First-principles data

1. PdTi6Sb in Pm-3, cubic, Ti-site Mg (Mg_{Ti}), 8.33% Mg-doped: r2SCAN-L density of states within about 0.4 eV of the Fermi energy 1.153 states/eV per atom